Calculated properties

When MnAlO₅P (space group C2/m, no. 12) is calculated with DFT-r2SCAN, the magnetic moment per atom is 0.00 μB per atom. When Mg(ClO4)2 (space group I-4m2) is calculated with DFT-r2SCAN, the magnetic moment per atom is 0.00 μB per atom. When K2TlSn3As3 (space group P3m1) is calculated with DFT-r2SCAN, the magnetic moment per atom is 0.00 μB per atom. When CoHfBC (space group P4/nmm, no. 129) is calculated with DFT-r2SCAN (remark: the magnetic order is undecided), the magnetic moment per atom is 0.03 μB per atom. We ran r²SCAN+U on CoH₃F₆ (space group C2/m, no. 12) and found that its magnetic moment per atom is 0.00 μB per atom. We ran DFT-r2SCAN on NpCoGa7 (space group P4mm) and found that its magnetic moment per atom is 0.00 μB per atom. We ran DFT-r2SCAN on Re₂AlLiO₈ (space group Cmmm, no. 65) and found that its magnetic moment per atom is 0.00 μB per atom. When Fe₂Co₂Mg₃O₈ (space group C2/m, no. 12) is calculated with r²SCAN+U, the magnetic moment per atom is 0.00 μB per atom. We ran r²SCAN+rVV10 on AgRhP2Se6 (space group P-31c) and found that its magnetic moment per atom is 0.00 μB per atom. We ran DFT-PBE on LiSrGdTe3 (space group Cmcm) and found that its magnetic moment per atom is 0.00 μB per atom. When PdAl2S4 (space group Fddd) is calculated with DFT-r2SCAN, the magnetic moment per atom is 0.00 μB per atom. We ran r²SCAN+rVV10 on Sn2(BF4)F3 (space group Ima2) and found that its magnetic moment per atom is 0.00 μB per atom. When Ga₂Be₁₂Pd₃Nb₂ (space group R3̄m, no. 166) is calculated with DFT-r2SCAN, the magnetic moment per atom is 0.00 μB per atom. We ran r²SCAN+D4 on AsH3 (space group P213) and found that its magnetic moment per atom is 0.00 μB per atom. When VNa₃Cl₆ (space group P2₁/c, no. 14) is calculated with r²SCAN+U (remark: the magnetic order is undecided), the magnetic moment per atom is 0.20 μB per atom. When LaK₃F₆ (space group P2₁/c, no. 14) is calculated with DFT-PBE, the magnetic moment per atom is 0.00 μB per atom. We ran DFT-PBE on K2AlIO6 (space group Fm-3m) and found that its magnetic moment per atom is 0.00 μB per atom. When TiTaCN (space group R-3m) is calculated with DFT-r2SCAN, the magnetic moment per atom is 0.00 μB per atom. When RuC₂N₂ (space group P4₂/mnm, no. 136) is calculated with DFT-r2SCAN, the magnetic moment per atom is 0.00 μB per atom. We ran DFT-r2SCAN on AlK₃Sb₂O₆ (space group P3̄m1, no. 164) and found that its magnetic moment per atom is 0.00 μB per atom. We ran r²SCAN+rVV10 on YO(OH) (yttrium oxyhydroxide) (space group Pmn2₁, no. 31) and found that its magnetic moment per atom is 0.00 μB per atom. When BiNi₅Ba₅ (space group P6̄m2, no. 187) is calculated with DFT-r2SCAN, the magnetic moment per atom is 0.14 μB per atom. We ran DFT-PBE on Tl₂TeCl₆ (space group P2₁/c, no. 14) and found that its magnetic moment per atom is 0.00 μB per atom. When CuLuPbSe₃ (space group Cmcm, no. 63) is calculated with DFT-HSE06, the magnetic moment per atom is 0.00 μB per atom.